Calculated properties

* ordered In0.5Ga0.5As, primary knock-on indium atom, CuAu-ordered ZB, knock-on atom with 4 As neighbours, 144-atom box at 0 K, near-[111] recoil (≈3° off), 2° off the nearest bond, undeflected path passing 0.1 Å from the As atom 2.6 Å ahead, single 10.9 eV recoil run: r²SCAN molecular dynamics Ga–In distance of closest approach in the simulation cell 2.45 Å, In–In distance of closest approach in the simulation cell 2.76 Å